Calculated properties

GGA-PBE gives a neutral Lu-on-Re antisite (Lu(Re)) in Al1 Lu1 Ni1 Re1 (F-43m, #216) (32-atom cell, from the pure elements) (remark: doubtful: it includes the strain energy of another functional's geometry) a formation energy of 0.0 eV.